HSE06 on r²SCAN geometries gives an O atom (bonded to 1 In and 2 Ga; 3.15 Å from the defect) at an O vacancy holding one H (charge +1; as H on metal; the missing O was bonded to 3 In; nearest metals In at 1.9 Å, In at 2.2 Å, In at 2.3 Å, Ga at 2.9 Å and Ga at 3.5 Å) in amorphous InGaZnO4 (cooled at 3 K/ps) (remark: such values missed their lab check; a learned potential made the glass) a nuclear quadrupole coupling constant C_Q of ¹⁷O of 2.71 MHz.